At the ωB97X-D3(BJ) level, gaseous GaCl3(py) (name: trichloro(pyridine)gallium) shows a Hirshfeld atomic charge of Ga of 0.40 e, a Hirshfeld (stockholder) charge of each Cl atom of -0.26 e and a Hirshfeld charge on the pyridine ligand of 0.35 e.
According to r2SCAN+rVV10//rev-vdW-DF2, the dissociation of adsorbed IrCl into Ir and Cl adatoms on Si-terminated IrSi(011) (lattice constants b < a < c) (remark: the same calculation in rev-vdW-DF2 missed its lab check) has an activation barrier relative to the adsorbed reactant of 0.36 eV.
According to scalar-relativistic ωB97M-V, an isolated system of one neutral argon atom and one neutral zinc atom (lowest electronic state found, head-on collision, vs. center-of-mass energy) (remark: not checked against measurements) has a classical turning point at 1 eV of 2.317 angstrom, a classical turning point at 3 eV of 1.922 angstrom, a classical turning point at 10 eV of 1.546 angstrom, a classical turning point at 30 eV of 1.253 angstrom, a classical turning point at 100 eV of 0.949 angstrom and a classical turning point at 300 eV of 0.711 angstrom.
At the PBEsol on HSE06 geometries level, the Ta interstitial (Ta_{i}) in m-HfO2 (charge 0, spin 1/2, about C1 symmetry, nucleus: Hf with 7 O at 2.12 to 2.26 Å and 1 Ta at 2.64 Å, 2.64 Å from the atom with the most spin) (remark: hardly checked against measurements for such a metal; the orbital term is left out, and may be large; the isotropic part lacks core polarization) shows a ¹⁷⁷Hf isotropic hyperfine parameter a_iso of 61.4 MHz and a dipolar ¹⁷⁷Hf hyperfine coupling constant T (A∥ = a_iso + 2T) of 10.4 MHz.
According to ωB97X-D3(BJ), the reactant complex of the gas-phase protolysis InF3 + HCOOH → In(HCOO)F2 + HF (singlet) has an entropy relative to the separated reactants at 298 K and 1 bar of -160.4 J/(mol K) and a sum of Hirshfeld charges on the atoms of the first reactant of -0.14 e.
According to HSE06//r2SCAN+rVV10, pristine a-InGaZnO4 after adsorption of 12.0 H/nm² (1.16 nm² slab cell) (remark: a rebuilt layer, which a real surface needn't reach; one patch of a glass that a learned potential made) has an energy of the highest occupied electronic state in the slab's upper half, with the vacuum level at zero of -5.62 eV and an E_LUMO − E_vac for the upper half of the slab of -2.73 eV.
According to r2SCAN+rVV10, an I atom (bonded to 3 Ru of the surface; one of 2 alike) of reacted SiH2I2 (split into Si (on Ru), 2 × H (on Ru) and 2 × I (on Ru)) on bare (0001)-oriented ruthenium surface (coverage 0.99 × 10¹⁴ cm⁻²) (remark: other products may be lower) has a shortest I–Ru_surf bond distance of 2.72 angstrom, a largest I(adsorbate)–Ru(surface) bond distance of 2.74 angstrom and a height along the surface normal, measured from the adsorbate-free slab's topmost heavy atom of 2.2 angstrom.
According to scalar-relativistic MP2, an isolated pair of neutral O and Kr atoms (lowest electronic state found, relative to the separate atoms) (remark: not checked against measurements) has a V(r = 1 Å) of 42.56 eV, a V(r = 1.1 Å) of 24.41 eV, a V(r = 1.2 Å) of 13.92 eV, a V(r = 1.3 Å) of 7.903 eV, a V(r = 1.4 Å) of 4.506 eV and a V(r = 1.5 Å) of 2.655 eV.
According to harmonic transition-state theory on r2SCAN+rVV10//rev-vdW-DF2, the reaction CH4* → CH3* + H* on Co/Si-terminated CoSi(100) (remark: the same calculation in rev-vdW-DF2 missed its lab check on barriers; the slab's lower magnetic state isn't used) has a log10 k_fwd (s⁻¹) at 200 °C of 5.1, a log10 k_fwd (s⁻¹) at 300 °C of 6.2, a log10 k_fwd (s⁻¹) at 400 °C of 7.0, a log₁₀(k_−1/s⁻¹), reverse step, per site with θ = 1 for each reacting adsorbate, T = 300 °C of 8.3 and a log10 of the reactive uptake coefficient per gas-surface collision at T = 300 °C of -4.9.
According to r2SCAN+rVV10//rev-vdW-DF2, the reaction Ni(Me-amd)2* → Ni(Me-amd)* + Me-amd* on Ni/Si-terminated NiSi(111) (Me-amd: N,N'-dimethylacetamidinate) (remark: this method puts whole depositions too far uphill) has a ΔEr (each adsorbed species calculated separately) of -1.33 eV.
According to r2SCAN+rVV10 with HSE06 band edges + a polaron self-interaction correction, Sb substituting for S (Sb_{S}) in greenockite (CdS) (atoms exchanged with reservoirs of the pure elements) (remark: not checked against measurements) has a formation energy for EF in the middle of the band gap of 2.89 eV and a thermodynamically stable charge state at EF = E_VBM + Eg/2 of 0.00 e.
According to RPBE, the migration of a lattice Mo atom into a neighboring V_Mo site in Mo5Si3 [I4/mcm, #140] (2.72 Å hop between equivalent Mo 16k sites, jump vector (0.2, -0.2, 0) in fractional coordinates) (remark: not checked against measurements) has a saddle-point energy relative to the initial state of 2.16 eV.
According to r²SCAN, an orthorhombic Hf0.5Zr0.5O2 MIM capacitor with (111)-oriented TiN electrodes, 5.6 added O atoms per nm² and one Hf replaced by Ti (7-fold O-coordinated site in o-Hf0.5Zr0.5O2, 3.0 Å from the outer electrode plane at interface 1, 6.3×10¹³ cm⁻²) (remark: one site in one model; the oxide holds a little charge at the Fermi level; only its sign was checked against measurements) has a change in electron barrier height, ΔΦB,n (positive = higher EWF) of 0.11 eV.
At the r2SCAN + transition-state theory with a kT/h prefactor level, a dangling bond on a Ga atom back-bonded to two As and one O, near the interface between Al2O3 and GaAs(001) terminated by Ga (0.5 Å into the GaAs from interface 2, the lower cation-terminated (001) face of GaAs against Al2O3, total charge +1, reaction: Ga-H + H in a bond of the channel → bare Ga + H2) (remark: one path at one site in one model; the bonds that change differ from those named; the reactants have a lower arrangement; not checked against measurements) shows a log10 kf (kf in s⁻¹, ZPE-corrected) at 125 °C of 5.0 and a log10 kf (kf in s⁻¹, ZPE-corrected) at 400 °C of 8.4.
According to r2SCAN + Kubo-Greenwood on PBEsol geometries, randomly distributed Ru_Rh substitutional defects in RhAl [Pm-3m, #221] (24% of Rh sites, equivalent to 11.8 per 100 total lattice sites, no thermal vibrations, isotropic average) (remark: not checked against measurements; over 15% unsure, as the sampled cells differ; the extrapolation to zero broadening is over 20% unsure) has an electrical resistivity in the T → 0 limit of 8.8 micro-ohm cm and a specific residual resistivity of the defects ρ0/c of 0.75 μΩ cm per % of sites.
According to TASK, H interstitial near the interface of noncrystalline SiO2 on noncrystalline InGaZnO4 (model 2) (d = 1.5 Å from interface 1 into a-SiO2, bonding: 1 O (q = +1), 1 O (q = -1)) (remark: one site in one model; includes a wider rearrangement of the stack; the H stays a proton, with its electrons on the stack's own atoms; its depth differs with its charge; the same calculation in HSE06 missed its lab check) has an effective electron correlation energy, U_eff, of the defect in charge state 0 of -1.13 eV.
At the scalar-relativistic r2SCAN level, an isolated pair of neutral P and Ag atoms (lowest electronic state found, spin-unrestricted) shows a ⟨S²⟩ value at R = 0.6 Å of 0.00, a ⟨S²⟩ value at R = 0.7 Å of 0.00, a ⟨S²⟩ value at R = 0.8 Å of 2.01, a ⟨S²⟩ value at R = 0.9 Å of 2.01, a ⟨S²⟩ value at R = 1 Å of 2.01 and a ⟨S²⟩ value at R = 1.1 Å of 2.01.
At the ωB97M-V//PBE0-D3(BJ) level, the gas-phase reaction SiMe3(NEt2) + H2O → SiMe3(OH) + HNEt2 (remark: not checked against measurements) shows a ΔH_rxn at 298 K of -48.2 kJ mol⁻¹, a Gibbs free energy change of the reaction at 298 K and 1 bar of -57 kJ mol⁻¹, a Gibbs free energy change of the reaction at 500 K and 1 bar of -65 kJ mol⁻¹ and a Gibbs free energy change of the reaction at 700 K and 1 bar of -73 kJ mol⁻¹.
At the r2SCAN-D4//ωB97X-D3(BJ) level, the gas-phase dissociation SnEt → Sn + C2H5 (remark: not checked against measurements; an atom's spin-orbit lowering may be too small) shows a D_0 of 1.87 eV.
At the ωB97M-V//PBE0-D3(BJ) level, the gas-phase reaction SiHEt3 → SiEt3 + H shows a bond dissociation enthalpy at 298 K of 398.8 kJ mol⁻¹, a Gibbs free energy change of the reaction at 298 K and 1 bar of 363 kJ mol⁻¹, a Gibbs free energy change of the reaction at 500 K and 1 bar of 339 kJ mol⁻¹ and a Gibbs free energy change of the reaction at 700 K and 1 bar of 313 kJ mol⁻¹.
At the HSE06 on r2SCAN+rVV10 geometries level, Li/B co-doped zinc-blende ZnO (16.7% Li and 16.7% B, as fractions of cation sites) (stress-free, Zn32Li8B8O48 SQS supercell, one configuration) (remark: this method missed its lab check) shows a theoretical bandgap (counting any defect levels) of 3.1 eV.
At the RPBE//rev-vdW-DF2 level, the reaction Si3H8* → SiH3SiH2* + SiH3* on Si-terminated tetragonal MoSi2(112) precovered with 16.9 Si per nm² (slab cell with a surface area of 1.24 nm²) (remark: not checked against measurements; the surface itself rearranges; the layer rearranges into a lower form than its reference; the layer has a lower arrangement that the search missed) shows a ΔEr (each adsorbed species calculated separately) of -1.55 eV.
At the PBEsol on r2SCAN geometries level, 1/2[1-10](111) slip in CoSi2 [Fm-3m, #225] (interplanar spacing at the slip plane 1.52 Å, 3% tensile strain normal to the slip plane, work against the constant normal stress included) (remark: not checked against measurements) shows an unstable stacking-fault energy, also relaxed sideways of 1572 mJ/m².
At the ωB97X-D3(BJ) level, the gas-phase abstraction Ru(PhEt)(chd) + CH3 → Ru(cyclo[C(CHCH3)CHCHCHCHCH])(chd) + CH4 (PhEt: ethylbenzene, chd: 1,3-cyclohexadiene) shows a partial atomic charge (Hirshfeld) on Ru in product 1 of 0.33 e, a C-H distance (new bond, second product) of 1.10 angstrom, a C-H Mayer BO (bond formed, product 2) of 1.00 and a partial atomic charge of carbon in the second product (Hirshfeld method) of -0.17 e.